DFT results

## ZnInGaO4 in R3m, Ti on Ga's site
r2SCAN with HSE06 band edges results
remark: a further charge may be stable; this method missed its lab check
maximum stable charge state: 1 e
minimum stable charge q_min: 0.00 e